First-principles data

As2SeS2 (P21/c, #14) was studied in r²SCAN+rVV10, where its hole mass (at 5° from c) equals 0.48 m_e, its hole mass (along b) equals 1.1 m_e and its hole mass (at 5° from the normal to the bc plane) equals 1.4 m_e.